Calculated properties

| Crystal | Case | Functional | Remark | Bader atomic charge q(N) in the electronic ground state [e] | Bader charge on N in the core-hole state, including the charge of the hole [e] |
|---|---|---|---|---|---|
| β-Si3N4(10-10) with 4.5 NH2 and 4.5 NH per nm² | surface N atom (bonded to H and Si, and to Si of the adsorbate; accepting an H bond from N, donating an H bond to N; 0.1 Å above the adsorbate-free surface's top heavy atom) beside the adsorbed product of the step N-H* + SiMe3(NMe2) → N-SiMe3* + HNMe2, coverage 0.76 per nm² | r2SCAN on r2SCAN+rVV10 geometries | the product may have lower forms | -2.01 | -1.61 |